Computed values

Calculations on monoclinic C₂₆H₂₈Cl₂N₄O₂RuS₂ (space group C2) with r2SCAN+rVV10 yield an electron DOS mass m_de of 5.4 mₑ, a 300 K effective density of conduction-band states N_C of 3.1e+20 per cm³, an energy separation between the two lowest conduction bands of 0.03 eV, an effective mass of holes of 12 mₑ, a density of states effective mass of holes of 9.6 mₑ and a N_v at 300 K of 7.5e+20 per cm³.
With r2SCAN+rVV10, we obtain for PS (space group P21/c) an electron DOS mass m_de of 2.6 mₑ, a 300 K effective density of conduction-band states N_C of 1e+20 per cm³, an energy separation between the two lowest conduction bands of 0.03 eV, an effective mass of holes of 1.3 mₑ, a density of states effective mass of holes of 1.4 mₑ and a N_v at 300 K of 4.1e+19 per cm³.
Calculations on Tl2SeBr6 (space group I4/m) with r2SCAN+rVV10 yield an electron DOS mass m_de of 1.2 mₑ, a 300 K effective density of conduction-band states N_C of 3.2e+19 per cm³, an energy separation between the two lowest conduction bands of 1.01 eV, an effective mass of holes of 1.3 mₑ, a density of states effective mass of holes of 4.8 mₑ and a N_v at 300 K of 2.7e+20 per cm³.
Calculations on BaMg2N2 (space group P-3m1) with r²SCAN yield an electron DOS mass m_de of 1.4 mₑ, a 300 K effective density of conduction-band states N_C of 4.2e+19 per cm³, an energy separation between the two lowest conduction bands of 3.43 eV, an effective mass of holes of 1.0 mₑ, a density of states effective mass of holes of 1.5 mₑ and a N_v at 300 K of 4.7e+19 per cm³.
Calculations on tetragonal In₂CdPo₄ (space group I4̄) with r2SCAN+rVV10 yield an electron DOS mass m_de of 0.042 mₑ, a 300 K effective density of conduction-band states N_C of 2.1e+17 per cm³, an energy separation between the two lowest conduction bands of 1.10 eV, an effective mass of holes of 0.39 mₑ, a density of states effective mass of holes of 0.90 mₑ and a N_v at 300 K of 2.1e+19 per cm³.
With r²SCAN, we obtain for CsTl5O8 (space group C2/m) an electron DOS mass m_de of 0.28 mₑ, a 300 K effective density of conduction-band states N_C of 3.8e+18 per cm³, an energy separation between the two lowest conduction bands of 2.65 eV, an effective mass of holes of 4.2 mₑ, a density of states effective mass of holes of 9.7 mₑ and a N_v at 300 K of 7.6e+20 per cm³.
With r2SCAN+rVV10, we obtain for orthorhombic EuKPS₄ (space group Pnma) an electron DOS mass m_de of 1.6 mₑ, a 300 K effective density of conduction-band states N_C of 5.1e+19 per cm³, a separation between the lowest conduction band and the next one of the same spin of 0.00 eV, a separation between the spin-up and spin-down conduction band minima of 0.05 eV, a density of states effective mass of holes of 16 mₑ and a N_v at 300 K of 1.6e+21 per cm³.
With r2SCAN+rVV10, we obtain for monoclinic Ga₂GeBr₈ (space group C2/m) an electron DOS mass m_de of 1.3 mₑ, a 300 K effective density of conduction-band states N_C of 3.8e+19 per cm³, an energy separation between the two lowest conduction bands of 0.43 eV, an effective mass of holes of 2.6 mₑ, a density of states effective mass of holes of 3.8 mₑ and a N_v at 300 K of 1.8e+20 per cm³.